formula & symmetry & system & method & remark & theoretical band gap [eV] \\
\hline
ordered CdS$_{0.5}$Te$_{0.5}$ & P$\bar{4}$m2 & - & HSE06 hybrid DFT & - & 1.36 \\
ZnIn2SnO6 & R-3 & - & HSE06 hybrid DFT & - & 2.83 \\
Ni$_{5}$V & C2/m & - & DFT (PBEsol) & - & 0.00 \\
F$_{3}$LiSn & R3m & lattice parameters set to LiGeF$_{3}$ values & HSE06 hybrid DFT & - & 4.82 \\
CaF$_{6}$Pb & Fm$\bar{3}$m & under 2 GPa pressure & HISS & doubtful: the k-points may have missed a band edge, or a crossing of bands & 7.27 \\
Ag$_{8}$F$_{6}$S & R$\bar{3}$ & +1.5% biaxial strain parallel to (10$\bar{1}$0) & r2SCAN meta-GGA & - & 0.32 \\
NaBrF2 & P63/mmc & on the lattice of NaClF2 & HSE06 hybrid DFT & - & 3.13 \\
AgCuLa$_{2}$Mg$_{2}$P$_{4}$ & Cm & - & HSE12 & - & 1.36 \\